DFT results

r2SCAN molecular dynamics predicts that one impact of a neutral 25 eV H atom on clean MgO(100) surface (normal incidence, on a line 1.09 Å from O and 1.11 Å from Mg, both at the top, slab at 0 K, depth measured down from the highest host atom, negative above it) (remark: one trajectory, not a mean) has an E_kin of the slab at 5.8 fs of 0.16 eV, an E_kin of the slab at 6.7 fs of 0.22 eV, an E_kin of the slab at 13.2 fs of 1.57 eV, an E_kin of the slab at 18.4 fs of 1.95 eV, an E_kin of the slab at 20.2 fs of 2.88 eV and an E_kin of the slab at 27.8 fs of 1.99 eV.
r2SCAN molecular dynamics predicts that one impact of a neutral 50 eV Ar atom on reconstructed adsorbate-free β-Si₃N₄(0001) (θ = 30°, impact parameters 0.99 Å to N at 1.7 Å below the top and 1.98 Å to Si at 1.9 Å below the top, T = 0 K, depth z positive into the slab from the highest host atom, z < 0 above it) (remark: one trajectory, not a mean) has an E_kin of the slab at 0.8 fs of 0.00 eV, an E_kin of the slab at 5 fs of 0.00 eV, an E_kin of the slab at 9.2 fs of 0.00 eV, an E_kin of the slab at 13.4 fs of 0.04 eV, an E_kin of the slab at 17.6 fs of 0.62 eV and an E_kin of the slab at 23.1 fs of 6.61 eV.